tetragonal Pb5S3Se2 (space group I4/mmm)
functional: GGA-PBEsol
K_0: 57 GPa

hexagonal GdNiGa (space group P-62m)
functional: SevenNet-0 (machine-learned potential)
K_0: 92 GPa

orthorhombic CaNi2Pd2Ga6 (space group Amm2)
functional: PET-OMat-S (machine-learned potential)
K_0: 99 GPa

tetragonal MgZn2WN4 (space group I-42m)
functional: PET-OMat-S (machine-learned potential)
K_0: 132 GPa

triclinic MnFeAu4Ag12 (space group P-1)
functional: MACE-MPA-0 (machine-learned potential)
K_0: 92 GPa

hexagonal Hf6CoZn2 (space group P-62m)
functional: MACE-MPA-0 (machine-learned potential)
K_0: 107 GPa

tetragonal Cs2Rb2Cd4SbAs3 (space group I4mm)
functional: r²SCAN
K_0: 21 GPa

AuBi2Sb (space group R-3m)
functional: SevenNet-l3i5 (machine-learned potential)
K_0: 58 GPa

InRhF6 (space group C2/m)
functional: rVV10
K_0: 49 GPa

rhombohedral ZrSe2 (zirconium diselenide) (space group R-3m)
functional: rev-vdW-DF2
K_0: 32 GPa

hexagonal La2YScO6 (space group P-6m2)
functional: GGA-PBEsol
K_0: 111 GPa

triclinic MgGa2S2Te2 (space group P1)
functional: MACE-MPA-0 (machine-learned potential)
K_0: 33 GPa

monoclinic Cs3TlGa2O6 (space group C2/m)
functional: GGA-PBEsol
K_0: 98 GPa

tetragonal Nb2MoSi (space group P4_2/mmc)
functional: r²SCAN
K_0: 215 GPa

TaMo8 (space group I4/mmm)
functional: EAM (force field)
K_0: 255 GPa

TaPtCuZn (space group F-43m)
functional: GGA-PBEsol
K_0: 208 GPa

cubic Ti6In2N (space group Fm-3m)
functional: PET-OMat-S (machine-learned potential)
K_0: 124 GPa

orthorhombic Ti6Nb3FeCo2 (space group Cmmm)
functional: PET-OMat-S (machine-learned potential)
K_0: 147 GPa

Ti4VGa5 (space group P4/mmm)
functional: GGA-PBEsol
K_0: 136 GPa

Y3RhIn2Al3 (space group P-62m)
functional: PET-MAD-S 1.6 (machine-learned potential)
K_0: 77 GPa

hexagonal TaWCN (space group P-6m2)
functional: GGA-PBEsol
K_0: 369 GPa

hexagonal Ca3Sn (space group P6_3/mmc)
functional: GGA-PBEsol
K_0: 32 GPa

cubic In3GaSe4 (space group Pm-3m)
functional: r²SCAN
K_0: 61 GPa

RhPt4Cu7 (space group P-3m1)
functional: GGA-PBEsol
K_0: 218 GPa

monoclinic HfTi3Mo2C4N2 (space group C2)
functional: MACE-MPA-0 (machine-learned potential)
K_0: 270 GPa

tetragonal CsRbTe (space group P4/nmm)
functional: r²SCAN
K_0: 12 GPa

orthorhombic LaPdGa2Si (space group Imm2)
functional: GGA-PBEsol
K_0: 106 GPa

rhombohedral La4Zn3Ga (space group R-3m)
functional: HSE
K_0: 48 GPa

monoclinic AlIn3AsSb3 (space group Cm)
functional: r²SCAN
K_0: 50 GPa

tetragonal U2PN2 (space group I4/mmm)
functional: SevenNet-l3i5 (machine-learned potential)
K_0: 101 GPa

monoclinic Sr2CaZn9 (space group C2/m)
functional: GGA-PBEsol
remark: doubtful: it relaxed to a cell whose proportions differ from the given one's by over 8%
K_0: 54 GPa

orthorhombic Y6Au5Sn (space group Cmmm)
functional: GGA-PBEsol
K_0: 90 GPa